Within r2SCAN+rVV10, HfO2 with the monoclinic P21/c structure, Y acceptors on 12.5% of the cation sublattice, O-site vacancies (3.12%) providing charge compensation (clamped to the polar phase's (001) plane at 0% biaxial strain, in its own lowest orientation, one quasi-random Hf28Y4O62 cell) (remark: not checked against measurements) is found to have a shortest lattice parameter of the pseudocubic cell of 5.057 angstrom, an intermediate pseudocubic lattice constant of 5.244 angstrom and a max(apc, bpc, cpc) of 5.293 angstrom. Within r2SCAN+rVV10, vacancy-compensated Sr-doped ZrO2 in the antipolar Pbca structure, 3.12% Sr on cation sites, 1.56% V_O on O sites (clamped to the polar phase's (111) plane at -3% biaxial strain, in its own lowest orientation, one quasi-random Zr31SrO63 cell) (remark: not checked against measurements) is found to have a shortest lattice parameter of the pseudocubic cell of 4.995 angstrom, an intermediate pseudocubic lattice constant of 5.062 angstrom and a max(apc, bpc, cpc) of 5.212 angstrom. tetragonal (P42/nmc) Hf0.5Zr0.5O2 co-doped with Gd on 3.12% and Sc on 3.12% of the cation sites, with compensating vacancies on 1.56% of the O sites (stress-free, one quasi-random Hf15Zr15GdScO63 cell) was studied in PBEsol (remark: not checked against measurements), where its shortest lattice parameter of the pseudocubic cell equals 5.067 angstrom, its intermediate pseudocubic lattice constant equals 5.069 angstrom and its max(apc, bpc, cpc) equals 5.161 angstrom. the monoclinic P21/c phase of HfO2 with 3.12% of the O atoms removed for charge compensation and 12.5% of the cations replaced by Al, layer by layer, in adjacent cation planes normal to the b axis of the ferroelectric phase (stress-free, Hf28Al4O62 cell) was studied in r2SCAN+rVV10 (remark: not checked against measurements), where its shortest lattice parameter of the pseudocubic cell equals 5.082 angstrom, its intermediate pseudocubic lattice constant equals 5.108 angstrom and its max(apc, bpc, cpc) equals 5.284 angstrom. Within PBEsol, the tetragonal polymorph of ZrO2 (P42/nmc) with silicon replacing 6.25% of the host cations (stress-free, one quasi-random Zr30Si2O64 cell) (remark: not checked against measurements) is found to have a shortest lattice parameter of the pseudocubic cell of 5.051 angstrom, an intermediate pseudocubic lattice constant of 5.059 angstrom and a max(apc, bpc, cpc) of 5.187 angstrom. antipolar Pbca-ZrO2 with 6.25% of the host cations replaced by tin (stress-free, one quasi-random Zr30Sn2O64 cell) was studied in r2SCAN (remark: not checked against measurements), where its shortest lattice parameter of the pseudocubic cell equals 5.043 angstrom, its intermediate pseudocubic lattice constant equals 5.096 angstrom and its max(apc, bpc, cpc) equals 5.265 angstrom. Within r2SCAN+rVV10, vacancy-compensated Ba-doped Pca2₁ HfO2, Ba on 3.12% of cation sites and vacancies on 1.56% of O sites (clamped to the polar phase's (001) plane at 0% biaxial strain, in its own lowest orientation, one quasi-random Hf31BaO63 cell) (remark: not checked against measurements) is found to have a shortest lattice parameter of the pseudocubic cell of 5.019 angstrom, an intermediate pseudocubic lattice constant of 5.071 angstrom and a max(apc, bpc, cpc) of 5.253 angstrom. the tetragonal polymorph of ZrO2 (P42/nmc) with cerium replacing 6.25% of the host cations (clamped to the polar phase's (111) plane at +1% biaxial strain, in its own lowest orientation, one quasi-random Zr30Ce2O64 cell) was studied in LDA (remark: not checked against measurements), where its shortest lattice parameter of the pseudocubic cell equals 5.070 angstrom, its intermediate pseudocubic lattice constant equals 5.075 angstrom and its max(apc, bpc, cpc) equals 5.166 angstrom. tetragonal (P42/nmc) ZrO2 doped with Y on 6.25% of the cation sites, with compensating vacancies on 1.56% and uncompensated vacancies on 3.12% of the O sites (stress-free, one quasi-random Zr30Y2O61 cell) was studied in LDA (remark: not checked against measurements), where its shortest lattice parameter of the pseudocubic cell equals 5.040 angstrom, its intermediate pseudocubic lattice constant equals 5.051 angstrom and its max(apc, bpc, cpc) equals 5.089 angstrom. Within LDA, P42/nmc-phase ZrO2 whose cation sites are 18.8% Sc and whose O sites are 4.69% vacant, the vacancies compensating the dopant (stress-free, one quasi-random Zr26Sc6O61 cell) (remark: not checked against measurements) is found to have a shortest lattice parameter of the pseudocubic cell of 5.023 angstrom, an intermediate pseudocubic lattice constant of 5.024 angstrom and a max(apc, bpc, cpc) of 5.038 angstrom. Within LDA, polar orthorhombic (Pca21) Hf0.5Zr0.5O2 with Ge on 6.25% of the cation sites (clamped to the polar phase's (111) plane at 0% biaxial strain, in its own lowest orientation, one quasi-random Hf15Zr15Ge2O64 cell) (remark: not checked against measurements) is found to have a shortest lattice parameter of the pseudocubic cell of 4.968 angstrom, an intermediate pseudocubic lattice constant of 4.996 angstrom and a max(apc, bpc, cpc) of 5.221 angstrom. monoclinic (P21/c) Hf0.75Zr0.25O2 with uncompensated vacancies on 4.69% of the O sites (stress-free, one quasi-random Hf24Zr8O61 cell) was studied in HSE06 (remark: not checked against measurements), where its shortest lattice parameter of the pseudocubic cell equals 5.128 angstrom, its intermediate pseudocubic lattice constant equals 5.180 angstrom and its max(apc, bpc, cpc) equals 5.287 angstrom. vacancy-compensated Sr-doped Pca2₁ HfO2, Sr on 3.12% of cation sites and vacancies on 1.56% of O sites (clamped to the polar phase's (111) plane at +2% biaxial strain, in its own lowest orientation, one quasi-random Hf31SrO63 cell) was studied in PBEsol (remark: not checked against measurements), where its shortest lattice parameter of the pseudocubic cell equals 5.065 angstrom, its intermediate pseudocubic lattice constant equals 5.097 angstrom and its max(apc, bpc, cpc) equals 5.286 angstrom. Within r2SCAN, the tetragonal polymorph of Hf0.5Zr0.5O2 (P42/nmc) with titanium replacing 6.25% of the host cations (stress-free, one quasi-random Hf15Zr15Ti2O64 cell) (remark: not checked against measurements; the tetragonal cell has distorted in this method) is found to have a shortest lattice parameter of the pseudocubic cell of 5.074 angstrom, an intermediate pseudocubic lattice constant of 5.084 angstrom and a max(apc, bpc, cpc) of 5.248 angstrom. tetragonal (P42/nmc) Hf0.5Zr0.5O2 with Gd on 12.5% of the cation sites, Ti on 6.25% of the cation sites and compensating vacancies on 3.12% of the O sites (stress-free, one quasi-random Hf13Zr13Gd4Ti2O62 cell) was studied in LDA (remark: not checked against measurements; the tetragonal cell is distorted, and is tetragonal only on average), where its shortest lattice parameter of the pseudocubic cell equals 5.052 angstrom, its intermediate pseudocubic lattice constant equals 5.072 angstrom and its max(apc, bpc, cpc) equals 5.112 angstrom. Within r2SCAN+rVV10, polar orthorhombic (Pca21) ZrO2 with Ge on 6.25% of the cation sites (clamped to the polar phase's (001) plane at -1% biaxial strain, in its own lowest orientation, one quasi-random Zr30Ge2O64 cell) (remark: not checked against measurements) is found to have a shortest lattice parameter of the pseudocubic cell of 4.992 angstrom, an intermediate pseudocubic lattice constant of 5.100 angstrom and a max(apc, bpc, cpc) of 5.243 angstrom.